DFT results

* Mn2TiO6 in P42/mnm: r²SCAN+U, at 300 K with vibrations volume at 300 K with vibrations by r2SCAN+U 9.75 Å³ per atom